Calculated properties

As1 Ba1 Ni1 O6 Sr1 [F-43m]
functional: DFT (r2SCAN)
remark: doubtful
near-Fermi-level density of states (DOS, window half-width ≈ 0.2 eV): 0.159 states/eV per atom